First-principles data

* Cd2Pt2Mg3 (No. 166): PET-OMat-S (machine-learned potential) shear modulus (Hill average) 14.42 GPa, Young's modulus (Hill average) 40.76 GPa, elastic constant C11 125.2 GPa, elastic constant C12 104.2 GPa, elastic constant C13 47.34 GPa, elastic constant C33 94.03 GPa
* In2B2N3As (No. 160): PET-OMAD-S (machine-learned potential) (remark: without LO-TO splitting) highest zone-center phonon 1173 cm-1
* AlAg3S4 (No. 121): MACE-MPA-0 (machine-learned potential) volume 23 Å³/atom
* SnAg4SiS6 (No. 8): HSE06 calculated smallest direct gap 1.080 eV
* Zn2HgCd2Te5 (No. 160), R3m ordered phase, 10% dissimilar pairs: PBEsol formation energy -0.3 eV/atom
* AlCuF6 (No. 147), biaxial ε∥ = -0.8%, (0001) plane: r2SCAN (remark: doubtful) magnetic moment 0.1 μB/atom
* Pd2GeS6 (No. 12): r2SCAN+D3(BJ) formation energy -0.4 eV/atom
* L12 SnNi3 (No. 221), biaxial ε∥ = -1%, (001) plane: HSE06 (remark: doubtful: the average over energy may be far from the value at the Fermi level itself, and can even change the other way) density of states within about 0.2 eV of the Fermi level 0.325 states/eV per atom